PET-MAD-S 1.6 (machine-learned potential) gives As₃Cd₄Cs₂K₂P (space group Cm) a bulk modulus of 30 GPa.

SevenNet-l3i5 (machine-learned potential) gives GeNi₂SiTi₂ (space group R3m) a bulk modulus of 176 GPa.

DFT-HSE06 gives Ge₂Hf₂NbTa (space group Immm) a bulk modulus of 166 GPa.

MACE-MPA-0 (machine-learned potential) predicts that ordered Si₀.₁Ge₀.₉ (space group I4̄m2) has a bulk modulus of 75 GPa.